DFT results

At the PBE+D3(BJ) level, a freestanding sheet of RuFeCTe (Pmn2_1, no. 31) (thickness 1 layer) shows an energy of cleavage of 0.6 J/m2.
At the PET-MAD-S 1.6+D3(BJ) (machine-learned potential) level, a freestanding sheet of ZrSSe (P3m1, no. 156) (3L) shows an energy of cleavage of 0.4 J/m2.
According to r2SCAN+D3(BJ), a freestanding sheet of Hg3AsSe3SI (P6_3mc, no. 186) (3L) has an energy of cleavage of 0.4 J/m2.
According to PBE+D3(BJ), a sheet of Sn3S2Se4 (Cm) (2 layers) has an energy of cleavage of 0.4 J/m2.
According to PBE+D3(BJ), a freestanding sheet of HfSeTe (P3m1, no. 156) (thickness 1 layer) has an energy of cleavage of 0.5 J/m2.
According to PBE+D3(BJ), a freestanding sheet of SnPt2S3Se3 (Cm, no. 8) (thickness 1 layer) has an energy of cleavage of 0.5 J/m2.
At the PBEsol+D3(BJ) level, a freestanding sheet of 4H-tin disulfide (3L) shows an energy of cleavage of 0.6 J/m2.
At the rev-vdW-DF2 level, a sheet of 2H-MoTe2 (P63/mmc) (2 layers) shows an energy of cleavage of 0.4 J/m2.